First-principles data

Within rev-vdW-DF2, a sheet of MnBi2S4 (R-3m, rhombohedral) (1L nanosheet) is found to have a computed VBM–CBM gap of 0.89 eV. Within PET-OMAD-S (machine-learned potential), a Zn substitutional on Ga (Zn_{Ga}) in Cu6GaSn (P-6m2, hexagonal) (1-in-6 replacement) is found to have a substitution energy E_sub of 0.15 eV. A neutral Sn-on-Si antisite defect (Sn_{Si}) in SnSi3Ge4 (P-43m, cubic) (32-atom host supercell, chemical potentials taken from the elemental phases) was studied in PBEsol, where its defect formation energy equals 0.09 eV. Within PBE, a neutral interstitial O atom (O_{i}) in SnGe7 (P-43m, cubic) (32-atom host supercell) is found to have a density of states within about 0.4 eV of the Fermi energy of 0.056 states/eV per atom. ferroelectric LiNbO3 (11-20) (R3c, rhombohedral) (10.3 Å thick layer) was studied in PBE, where its ionization potential (IP) equals 6.80 eV. Within MACE-MPA-0 (machine-learned potential), Al3InSb4 (P-43m, cubic) is found to have an InSb–AlSb mixing energy (F-43m endmembers as reference) of 7.039 meV atom⁻¹. body-centered cubic Ta (110) (9.3 Å thick layer) was studied in WC, where its work function equals 4.88 eV. As measured, the (110) surface of Ta (Im-3m) has a work function of 4.75 eV (single crystal, (110) face, thermionic emission). Si-III (001) (10.0-Å-thick slab passivated with hydrogen) was studied in LDA, where its electron affinity χ equals 3.83 eV. Within PBEsol+D3, GeSiO4 (001) (P21, monoclinic) (7.0 Å thick layer) (remark: doubtful: it includes the strain energy of another functional's geometry) is found to have a surface formation energy of 1.70 J/m2. Within LDA, a sheet of Bi2Te3 (R-3m, rhombohedral) (thickness of 2 layers) is found to have an ionization potential (IP) of 5.03 eV. As measured, Bi2Te3 (R-3m) has an ionisation energy of 5.3 eV (photoemission threshold). Within MACE-MPA-0 (machine-learned potential), HfZrCN (11-20) (R3m, rhombohedral) (6.5 Å thick layer) is found to have a surface formation energy of 2.79 J/m2. Within AM05, ScGa3O6 (R3, rhombohedral) is found to have a hole conductivity effective mass (directional harmonic mean) of 1.937 m_e and a Sc2O3–Ga2O3 mixing energy (R-3c endmembers as reference) of 24.90 meV atom⁻¹. In2CS (11-20) (P3m1, trigonal) (3.8 Å thick layer) was studied in PBEsol, where its computed VBM–CBM gap equals 1.10 eV. CaMgF4 (010) (Cmmm, orthorhombic) (3.6 Å thick layer) was studied in LAK, where its electron affinity χ equals 2.81 eV. Si3C (P3m1, trigonal) was studied in WC, where its density of states within about 0.4 eV of the Fermi energy equals 0.199 states/eV per atom. A sheet of GeBi2Te4 (R-3m, rhombohedral) (1L nanosheet) was studied in PET-MAD-S 1.6 (machine-learned potential) (remark: doubtful: it includes the strain energy of another functional's geometry), where its enthalpy of formation equals -0.20 eV/atom.